PBEsol+SOC predicts that Fr2MoAgBr6 [No. 225] has a net magnetic moment μ of 0.30 μB per atom.
DFT (PBEsol) gives Co3N [P6322] a net magnetic moment μ of 0.62 μB per atom.
PBEsol+SOC predicts that Sm2ZnIn [No. 123] has a net magnetic moment μ of 2.99 μB per atom.
AM05+U gives Ba3FeBi2O9 [No. 164] (at 6 GPa) a net magnetic moment μ of 0.30 μB per atom.